Simulation summary

[HSE06-D3(BJ)//r²SCAN+rVV10] hydroxylated α-phase Al2O3(0001) at 15.3 bridging OH per nm², reaction O-ZnEt* + H2O → O-Zn(OH)* + C2H6 (co-reactant's ligand exchange; following O-H* + ZnEt2 → O-ZnEt* + C2H6; the grafted Zn is bonded to one O and two OH of the surface), calculated in a cell of 1.37 square nanometers (remark: the reference surface relaxed to a lower form): calculated thin-slab band gap with surface states for the starting surface = 5.41 eV, top of the slab's occupied states referenced to vacuum before the step = -6.32 eV, lowest unoccupied orbital energy of the unreacted slab on the vacuum scale = -0.91 eV, calculated electronic gap of the thin slab model with its surface states in the TS structure = 5.15 eV, calculated E_gap (thin slab, incl. surface states, after reaction, any gas product removed) = 5.86 eV, ε_HOMO of the product slab relative to the vacuum level after removal of any volatile product = -6.96 eV
[r²SCAN+rVV10] hydroxylated wurtzite ZnO(10-10), with 3.0 terminal OH, 3.0 bridging OH and 3.0 H2O per nm², etch step *Zn + *OH + HF(g) + H2O(g) → *Zn-F + H2O(g) + H2O(g) (HF turning OH into H2O, with H2O as the proton's relay), computational cell spanning 1.34 nm² in the surface plane: calculated electronic band gap of the thin slab prior to the step, with surface states included = 1.77 eV, calculated thin-slab bandgap (transition state, surface states included) = 1.78 eV, calculated gap between the highest occupied and lowest unoccupied levels of the thin slab, surface states included, after the step and loss of any gaseous product = 1.77 eV
[HSE06-D3(BJ)//r²SCAN+rVV10] α-cristobalite SiO2(101) with a surface OCH3 density of 4.9 nm⁻², etch step (*O)3Si(OCH3) + HF(g) + H2O(g) → (*O)3SiF + CH3OH(g) + H2O(g) (HF replacing OCH3, with H2O as the proton's relay), computational cell spanning 1.63 nm² in the surface plane: calculated electronic band gap of the thin slab prior to the step, with surface states included = 6.95 eV, highest occupied orbital energy of the initial slab on the absolute vacuum scale = -7.59 eV, slab conduction band minimum (CBM) including surface states, relative to vacuum, before reaction = -0.64 eV, calculated gap between the highest occupied and lowest unoccupied levels of the thin slab, surface states included, after the step and loss of any gaseous product = 7.00 eV, position of the slab's highest occupied electronic level after the step and loss of any gaseous product (vacuum level set to zero) = -7.62 eV, position of the slab's lowest empty electronic level after the step and loss of any gaseous product (vacuum level set to zero) = -0.63 eV
[HSE06-D3(BJ)//r²SCAN+rVV10] Y2O3(111) (bixbyite, Ia-3, clean surface), etch step *Y + *OH + HCl(g) → *Y-Cl + H2O(g) (HCl turning OH into H2O; once the site has reacted with 1 HCl), computational cell spanning 1.94 nm² in the surface plane: calculated electronic band gap of the thin slab prior to the step, with surface states included = 4.38 eV, highest occupied orbital energy of the initial slab on the absolute vacuum scale = -6.44 eV, slab conduction band minimum (CBM) including surface states, relative to vacuum, before reaction = -2.06 eV, calculated thin-slab bandgap (transition state, surface states included) = 4.39 eV, calculated gap between the highest occupied and lowest unoccupied levels of the thin slab, surface states included, after the step and loss of any gaseous product = 4.39 eV, position of the slab's highest occupied electronic level after the step and loss of any gaseous product (vacuum level set to zero) = -6.71 eV